rev-vdW-DF2 run on CoFeSe₂ [P4̄m2] finished: formation energy = -0.3 eV atom⁻¹
LDA run on AgCu₃InBi [P6̄m2] (remark: doubtful: it includes the strain energy of another functional's geometry) finished: formation energy = 0.3 eV atom⁻¹